{"compound": "tetragonal chromium nitride Cr8N", "space_group": "P4_2/mnm, tetragonal", "method": "r2SCAN", "formation enthalpy [eV atom⁻¹]": 0.15}
{"compound": "tetragonal titanium tantalum niobium carbide TiTa2NbC4", "space_group": "P4mm, tetragonal", "system": "tantalum-site molybdenum (site 1 of 2), 1 in every 8 substituted", "method": "SevenNet-l3i5 (machine-learned potential)", "energy of substitution [eV]": 1.48}
{"compound": "orthorhombic titanium vanadium silicide Ti7VSi8", "space_group": "Pmmm, orthorhombic", "method": "HSE06", "formation enthalpy [eV atom⁻¹]": -0.54}
{"compound": "hexagonal tantalum molybdenum nitride Ta2MoN3", "space_group": "P-6m2, hexagonal", "method": "PBEsol", "cell volume per atom [Å³/atom]": 10.4}
{"compound": "orthorhombic PtPdAg14 intermetallic", "space_group": "Amm2, orthorhombic", "system": "neutral silver vacancy (site 5 of 7), relative to the pure elements, supercell of 32 atoms", "method": "SevenNet-l3i5 (machine-learned potential)", "defect formation enthalpy ΔHf [eV]": 1.10}
{"compound": "rhombohedral ordered Sn0.5Ge0.5Se0.5Te0.5", "space_group": "R3m, rhombohedral", "method": "r2SCAN", "calculated band-gap energy [eV]": 0.29}
{"compound": "trigonal La3In2Ga intermetallic", "space_group": "P-3m1, trigonal", "system": "(10-10) surface, 9.4 Å thick", "method": "r2SCAN+SOC", "DOS within ~0.2 eV of EF [states/eV per atom]": 0.526}
{"compound": "RuGa2Al6", "space_group": "P31m", "system": "neutral Al vacancy (13-fold site), 27-atom cell, from the pure elements", "method": "r2SCAN", "defect formation enthalpy ΔHf [eV]": 0.51}
{"compound": "hexagonal Hf3Zr3GaBi2 intermetallic", "space_group": "P-62m, hexagonal", "method": "r2SCAN-L", "DOS within ~0.2 eV of EF [states/eV per atom]": 0.377}
{"compound": "tetragonal yttrium iron silicide Y3Fe4Si4", "space_group": "I-42m, tetragonal", "system": "yttrium-site scandium, 1 in every 9 substituted", "method": "LDA", "DOS within ~0.4 eV of EF [states/eV per atom]": 0.863}
{"compound": "cubic AgBC4N4 (silver tetracyanoborate)", "space_group": "P-43m, cubic", "method": "DD-RSH-CAM", "calculated width of the largest electronic gap close to EF [eV]": 8.805, "calculated gap between the highest occupied and lowest unoccupied levels [eV]": 8.805}
{"compound": "Sc3Cu2Zn3", "space_group": "P-62m", "method": "vdW-DF-C09", "DOS within ~0.4 eV of EF [states/eV per atom]": 0.809}